Compound  Space group  System  experiment  Method  Remark  Result
ScIn2GaN4  Cm, #8  (001) in-plane biaxial strain of -1.5%, no out-of-plane cell relaxation  -  DFT-LDA  doubtful  mh* (harmonic average over directions) 1.111 m₀
CsGeBrCl2  P4/mmm, #123  with the lattice vectors of CsSnBrCl2  -  DFT (PBEsol)  -  mh* (harmonic average over directions) 0.143 m₀
ScIn2AlO6  R3, #146  +2% axial strain along [0001] at fixed cross-section  -  DFT (PBEsol)  doubtful  mh* (harmonic average over directions) 2.148 m₀
SnPtS4  P3m1  -  -  r2SCAN meta-GGA  -  mh* (harmonic average over directions) 1.056 m₀
MgZn3O4  R3m  +2% uniaxial strain along [1-100]  -  DFT (PBEsol)  -  mh* (harmonic average over directions) 0.551 m₀; energy relative to the unstrained structure 1.673 meV atom⁻¹; applied uniaxial stress (σ > 0 for tension) 2.405 GPa
GaAl3B2As6  Cm  -0.5% biaxial strain in the (001) plane  -  revPBE  -  mh* (harmonic average over directions) 0.219 m₀
rhombohedral KNbO3  R3m  +0.8% biaxial strain in the (0001) plane  -  DFT (PBE)  doubtful  mh* (harmonic average over directions) 1.747 m₀
Al4SbAs3  P-43m, #215  uniaxially strained by -3% along [001]  -  SCAN  -  mh* (harmonic average over directions) 0.214 m₀
MgZnTi2O6  R3, #146  -  -  WC  doubtful  mh* (harmonic average over directions) 2.034 m₀
B1 RbF  -  -  -  DFT-LDA  -  mh* (harmonic average over directions) 2.148 m₀
SnZnSi2O6  C2/c  +2.25% biaxial strain in the (100) plane, other dimensions held  -  r2SCAN meta-GGA  doubtful  mh* (harmonic average over directions) 5.694 m₀
Al2AsSb  Pmm2, #25  -  -  DFT (PBEsol)  -  mh* (harmonic average over directions) 0.198 m₀; isotropic shear modulus μ (Hill approximation) 33.21 GPa; VRH-averaged elastic modulus E 84.48 GPa; Poisson's ratio (Voigt–Reuss–Hill average) 0.272; empirical-model Hv 5.014 GPa
W2S3Te  Pmc2_1, #26  -  -  DFT-LDA  -  mh* (harmonic average over directions) 0.836 m₀
Mg5Cd3Se8  P222, #16  -  -  DFT (PBEsol)  -  mh* (harmonic average over directions) 0.372 m₀
KAuS  Cmcm  -2.4% uniaxial strain along [001]  -  DFT (PBEsol)  -  mh* (harmonic average over directions) 0.831 m₀
trigonal Se  -  uniaxially strained by +2% along [11-20]  unstrained Se (trigonal, P3121): hole mass = 1.4 m_e (density-of-states)  PBE+D3(BJ)  doubtful: it relaxed to a cell whose proportions differ from the given one's by over 8%  mh* (harmonic average over directions) 0.252 m₀; energy relative to the unstrained structure 0.558 meV atom⁻¹; applied uniaxial stress (σ > 0 for tension) 0.391 GPa
TaNb2VO10  Amm2, #38  -  -  DFT (PBE)  doubtful  mh* (harmonic average over directions) 3.087 m₀
MgSnO2  P4mm, #99  -  -  LDA (VWN)  doubtful  mh* (harmonic average over directions) 1.659 m₀
ScAl2B5P8  Cm, #8  -  -  DFT (PBEsol)  -  mh* (harmonic average over directions) 0.423 m₀
Hf2SnSiO8  I-4m2  -4.5% biaxial strain in the (110) plane, other dimensions held  -  DFT (PBEsol)  doubtful  mh* (harmonic average over directions) 1.505 m₀
MgZnO2  P3m1, #156  -  -  r2SCAN+rVV10  -  mh* (harmonic average over directions) 0.989 m₀
SnBiSbTe4  -  sheet, +1% uniaxial strain in its plane, at right angles to a shortest lattice vector  -  DFT (PBEsol)  -  mh* (harmonic average over directions) 0.715 m₀
PtSe2  -  2D form  -  LAK  -  mh* (harmonic average over directions) 2.774 m₀
orthorhombic MgSiN2  Pna2_1, #33  uniaxially strained by +2% along [100]  -  DFT (PBEsol)  -  mh* (harmonic average over directions) 1.387 m₀; energy relative to the unstrained structure 3.103 meV atom⁻¹; applied uniaxial stress (σ > 0 for tension) 4.814 GPa
Pb2ZrTiO6  P4/mmm  on the lattice of Ba2ZrTiO6  -  mBJ  -  mh* (harmonic average over directions) 0.581 m₀
Li5PS4Cl2  Amm2, #38  uniaxially strained by -0.75% along [010]  -  rev-vdW-DF2  -  mh* (harmonic average over directions) 1.330 m₀; energy relative to the unstrained structure 0.150 meV atom⁻¹; applied uniaxial stress (σ > 0 for tension) -0.321 GPa
In3GaSe4  P3m1, #156  uniaxially strained by +0.5% along [0001]  -  PBE+D3  -  mh* (harmonic average over directions) 0.136 m₀
Ga2TeSe  P3m1, #156  -  -  r2SCAN+D3(BJ)  -  mh* (harmonic average over directions) 0.249 m₀
In4Se3S  P3m1  -  -  r2SCAN+D4  -  mh* (harmonic average over directions) 0.268 m₀
Mo2S3Te  Imm2, #44  uniaxially strained by -0.8% along [100]  -  DFT-LDA  doubtful: the gap is so narrow that the bands may be inverted  mh* (harmonic average over directions) 1.666 m₀
Pb2Mg2S3Se  P3m1  -  -  DFT (PBEsol)  -  mh* (harmonic average over directions) 1.142 m₀
YScGaN3  P3m1, #156  under biaxial strain of +1.5% in the (0001) plane  -  GLLB-SC  -  mh* (harmonic average over directions) 0.638 m₀